DFT results

HfNb2Mo3 (space group Cmmm), on the lattice of TaNb2Mo3
functional: WC
D(E) averaged from about 0.2 eV below to about 0.2 eV above EF: 0.887 states/eV per atom